DFT results

HSE06+SOC predicts that holes in the valence band of Ca1 O12 S3 Ti1 [R3c, rhombohedral] (remark: The holes are so heavy that they may hop rather than move in bands, which the calculation assumes) has a Seebeck coefficient (1e+18 cm⁻³ doping, 300 K) of 764 uV/K, a Seebeck coefficient (1e+19 cm⁻³ doping, 300 K) of 566 uV/K, a Seebeck coefficient (1e+20 cm⁻³ doping, 300 K) of 368 uV/K and a Seebeck coefficient (1e+21 cm⁻³ doping, 300 K) of 170 uV/K.

PBEsol gives Al1 Co2 Fe1 [P4/mmm, tetragonal] a current-weighted electron mean free path at 300 K of 30 nm and a spin polarisation of the current towards the majority spin of 51 %.